Computed values

- Y2Rh2Ga in Immm: r2SCAN meta-GGA real part of the dielectric constant at a wavelength of 633 nm 1.1, ε_2 at 633 nm 14
- hexagonal Hf3Pd2CuZn3 in P-62m: r2SCAN meta-GGA real part of the dielectric constant at a wavelength of 633 nm -0.80, ε_2 at 633 nm 23
- tetragonal Y2ScMg3 in P4/mmm: r2SCAN meta-GGA real part of the dielectric constant at a wavelength of 633 nm -2.1, ε_2 at 633 nm 17
- monoclinic Ba3Mg2Bi4 in C2/m: r2SCAN+rVV10 real part of the dielectric constant at a wavelength of 633 nm 16, ε_2 at 633 nm 8.2
- orthorhombic ZrNbP in Pnma: r2SCAN meta-GGA real part of the dielectric constant at a wavelength of 633 nm 3.6, ε_2 at 633 nm 24
- monoclinic Ta6W2Mo in C2/m: r2SCAN meta-GGA real part of the dielectric constant at a wavelength of 633 nm -0.74, ε_2 at 633 nm 20
- hexagonal Sc3Pd2Ga3 in P-62m: r2SCAN meta-GGA real part of the dielectric constant at a wavelength of 633 nm -5.6, ε_2 at 633 nm 18
- monoclinic Mg3Au8 in C2/m: r2SCAN meta-GGA real part of the dielectric constant at a wavelength of 633 nm -17, ε_2 at 633 nm 10
- rhombohedral Zr2CuZn16 in R3m: r2SCAN meta-GGA real part of the dielectric constant at a wavelength of 633 nm 3.3, ε_2 at 633 nm 24
- monoclinic Cu3Ag in P2_1/m: r2SCAN meta-GGA real part of the dielectric constant at a wavelength of 633 nm -12, ε_2 at 633 nm 7.7
- Ti4SnC2Te in P-6m2: r2SCAN meta-GGA real part of the dielectric constant at a wavelength of 633 nm 2.8, ε_2 at 633 nm 15
- hexagonal Hf2AgZn6 in P6/mmm: r2SCAN meta-GGA real part of the dielectric constant at a wavelength of 633 nm -0.36, ε_2 at 633 nm 21
- La2Zn7Ge in P-4m2: r2SCAN meta-GGA real part of the dielectric constant at a wavelength of 633 nm -3.4, ε_2 at 633 nm 23
- hexagonal HfNiIr in P6_3/mmc: r2SCAN meta-GGA real part of the dielectric constant at a wavelength of 633 nm 3.8, ε_2 at 633 nm 22
- cubic LuCu5 in F-43m: r2SCAN meta-GGA real part of the dielectric constant at a wavelength of 633 nm -4.8, ε_2 at 633 nm 23
- rhombohedral Sc4AgInAl2 in R-3m: r2SCAN meta-GGA real part of the dielectric constant at a wavelength of 633 nm -0.81, ε_2 at 633 nm 21
- tetragonal Ni5CuAl2 in I4/mmm: r2SCAN meta-GGA real part of the dielectric constant at a wavelength of 633 nm -11, ε_2 at 633 nm 24
- tetragonal Si3C in P-4m2: r2SCAN meta-GGA real part of the dielectric constant at a wavelength of 633 nm 11, ε_2 at 633 nm 2.6
- monoclinic Pd2AgGa6 in C2/m: r2SCAN meta-GGA real part of the dielectric constant at a wavelength of 633 nm -2.5, ε_2 at 633 nm 28
- tetragonal La2Ni3AgSb4 in P-4m2: r2SCAN meta-GGA real part of the dielectric constant at a wavelength of 633 nm 1.6, ε_2 at 633 nm 19
- orthorhombic LaNi2In in Pmma: r2SCAN meta-GGA real part of the dielectric constant at a wavelength of 633 nm -0.96, ε_2 at 633 nm 17
- tetragonal MgPd4PtSb in P4/mmm: r2SCAN meta-GGA real part of the dielectric constant at a wavelength of 633 nm -6.7, ε_2 at 633 nm 23
- monoclinic Y3Cu4In7 in C2/m: r2SCAN meta-GGA real part of the dielectric constant at a wavelength of 633 nm -5.1, ε_2 at 633 nm 20
- Ta3NiAl2N in Fd-3m: r2SCAN meta-GGA real part of the dielectric constant at a wavelength of 633 nm 2.5, ε_2 at 633 nm 22
- orthorhombic Y2ScRhAl3Ge2 in Amm2: r2SCAN meta-GGA real part of the dielectric constant at a wavelength of 633 nm 12, ε_2 at 633 nm 19
- orthorhombic Sc2InSe4 in Cmcm: r2SCAN meta-GGA real part of the dielectric constant at a wavelength of 633 nm 12, ε_2 at 633 nm 4.9
- tetragonal La5CuGa4 in P4/mmm: r2SCAN meta-GGA real part of the dielectric constant at a wavelength of 633 nm -5.1, ε_2 at 633 nm 24
- rhombohedral BaAgAu2 in R-3m: r2SCAN meta-GGA real part of the dielectric constant at a wavelength of 633 nm -7.5, ε_2 at 633 nm 13
- monoclinic Ba2Y3Se6 in C2/m: r2SCAN+rVV10 real part of the dielectric constant at a wavelength of 633 nm 4.5, ε_2 at 633 nm 0.44
- orthorhombic CuInGa in Pmmm: r2SCAN meta-GGA real part of the dielectric constant at a wavelength of 633 nm -21, ε_2 at 633 nm 43
- cubic Ti3PtAl2N in Fd-3m: r2SCAN meta-GGA real part of the dielectric constant at a wavelength of 633 nm -3.4, ε_2 at 633 nm 19
- MoNiIr in Imm2: r2SCAN meta-GGA real part of the dielectric constant at a wavelength of 633 nm -0.48, ε_2 at 633 nm 39